Simulation summary

Within r2SCAN, Pd segregant at the Ti-terminated Mo(110)/TiN(111) coincidence interface (solute coverage 1 atom per 0.98 nm², 14:13 coincidence cell, 0.8° rotation, TiN strained 0.2% and -2.7%) (remark: not checked against measurements; an idealized interface, with no sites tried inside the TiN) is found to have a solute segregation energy to the free Mo fracture surface relative to a substitutional site in bulk Mo (negative if bound) of -1.29 eV. Within RPBE, Mn substituting for Ti at the coincidence interface of C54 TiSi2(001) with bcc Ta(110) (one solute atom per 1.18 nm², matched at 6:15 surface cells, rotated by 10.7°, Ta strained by 1.6% and 0.2%, with a the shortest axis and c the longest) (remark: the same calculation in r2SCAN missed its lab check; an idealized interface, with no sites tried inside the Ta; the conductor would break within itself first) is found to have a Rice-Wang change in work of separation per solute atom, solute on the Ta fracture surface (negative if embrittling) of 1.35 eV. Within r2SCAN, a pair of hydrogen and oxygen interstitials in Mo (molybdenum) [Im-3m] (108-site supercell, pair separation 2.29 Å, 1 common host neighbor, H coordinated by 4 Mo and O by 4 Mo) is found to have a V_rel(pair) − ΣV_rel(isolated defects) of 0.8 Å³, a maximum host-atom displacement of 0.29 Å, a H Bader charge of -0.51 e, a minimum H-Mo distance of 1.86 Å, an O Bader charge of -1.23 e and a minimum O-Mo distance of 1.94 Å. An O atom (bonded to 1 In and 3 Zn; 3.08 Å from the defect) at an O vacancy with one H 2.5 Å away (charge -1; as H on metal; the missing O was bonded to 1 In and 3 Zn; the metals nearest to the vacant site are Zn at 1.5 Å, Zn at 1.7 Å, In at 2.1 Å, Zn at 2.1 Å and Zn at 3.1 Å) in amorphous In-Zn mixed oxide with a molar In-to-Zn ratio of 1:3 was studied in r2SCAN (remark: such values missed their lab check; a learned potential made the glass; it may ionize in a larger cell; metals trap two of the electrons, and in HSE06 such forms are almost never as stable as charge +1), where its ¹⁷O NMR quadrupolar coupling parameter C_Q equals -2.03 MHz and its asymmetry parameter η of the electric field gradient tensor equals 0.76. C on O's site next to interstitial Cu in monoclinic HfO2 [P21/c] (charge 0, spin 1/2, on the O site with 4 Hf at a mean 2.20 Å, about C1 symmetry, nucleus: C with 1 Cu at 1.87 Å and 4 Hf at 2.20 to 2.33 Å, part of the defect and with the most spin) was studied in DD-PBE0 on HSE06 geometries, where its isotropic ¹³C hyperfine coupling constant equals 36.8 MHz, its dipolar part of the ¹³C hyperfine interaction, (A∥ − A_iso)/2 equals 53.1 MHz and its Voronoi spin population of the atom equals 0.615 electrons. Within PBEsol, polar orthorhombic (Pca21) HfO2 with Al on 6.25% of the cation sites and W on 3.12% of the cation sites (stress-free, one quasi-random Hf29Al2WO64 cell, single domain, axis 1 the long one and 3 along the polarization as counted from fluorite) (remark: not checked against measurements) is found to have an elastic constant C11 of 328 GPa, an elastic constant C22 of 381 GPa, an elastic constant C33 of 382 GPa, an elastic constant C23 of 126 GPa, an elastic constant C13 of 96 GPa and an elastic constant C12 of 123 GPa. One impact of a neutral 25 eV Ar atom on initially bare TiN(100), after 5.6 exchanges per nm² of N for O (normal incidence, on a line 1.02 Å from O at the top and 1.35 Å from Ti 0.2 Å below the top, slab at 0 K, depth measured down from the highest host atom, negative above it) was studied in r2SCAN molecular dynamics (remark: one trajectory, not a mean), where its depth z of the projectile 1.2 fs into the simulation equals -3.82 Å, its depth z of the projectile 7.1 fs into the simulation equals -3.17 Å, its depth z of the projectile 13 fs into the simulation equals -2.52 Å, its depth z of the projectile 18.9 fs into the simulation equals -1.88 Å, its depth z of the projectile 26.3 fs into the simulation equals -1.16 Å and its depth z of the projectile 31.9 fs into the simulation equals -0.76 Å. Within r2SCAN ΔSCF on r2SCAN+rVV10 geometries, a C atom (in C6H18N3Sn; bonded to 3 H and N; one of 6 alike) of the adsorbed product of the step N-H* + Sn(NMe2)4 → N-Sn(NMe2)3* + HNMe2 on NH2-terminated α-cristobalite SiO2(101) (4.9 NH2/nm²) (coverage 0.61 × 10¹⁴ cm⁻²) (remark: not checked against measurements; one of several forms of this termination; the surface is metastable, as it has a lower form; the product may have lower forms) is found to have a carbon 1s binding energy minus that of carbon bonded to 3 hydrogen atoms and one nitrogen atom in gaseous Sn(NMe2)4 of -0.80 eV, a C 1s core-level shift in the initial-state approximation, referenced to C bonded to 3 H and N in gaseous tetrakis(dimethylamino)tin of -0.33 eV and a final-state effect in the C 1s core-level binding energy shift with respect to C coordinated to 3 H and N in gas-phase TDMASn of -0.47 eV.